DFT results

r2SCAN+rVV10 predicts that one H2O molecule in amorphous SiO2 (at one cell's bottleneck, in a ring of 8 Si and 8 O atoms, centred 2.16 Å from the nearest atom of the undisturbed glass, closest contact H to O 2.00 Å, at the transition state) (remark: a learned potential made the glass) has an ω<sub>harm</sub> of the guest (highest mode, fixed host) of 3870 cm-1, a 2nd highest harmonic vibrational wavenumber of the guest in the rigid glass of 3760 cm-1, a harmonic vibrational frequency of the guest's 3rd highest mode with the glass atoms frozen of 1600 cm-1, a rigid-host harmonic frequency ω of guest mode 4 (in descending order of frequency) of 500 cm-1, a rigid-host harmonic frequency ω of guest mode 5 (in descending order of frequency) of 350 cm-1 and a rigid-host harmonic frequency ω of guest mode 6 (in descending order of frequency) of 320 cm-1.